DFT results

## rhombohedral InAlO₃ (space group R3̄)
r²SCAN+D3(BJ)-ATM results
E_form: -2.56 eV/atom

## hexagonal Ti₃Mo₃Ge₂Si (space group P6̄2m)
LDA results
E_form: -0.56 eV/atom

## Ag3AuTeSe (space group R3)
GGA-PBEsol results
computed Eg: 0.15 eV

## cubic MgSn (space group Pm3̄m), on the lattice of InSn
HSE03 results
near-Fermi-level density of states (DOS, window half-width ≈ 0.2 eV): 0.457 states/eV per atom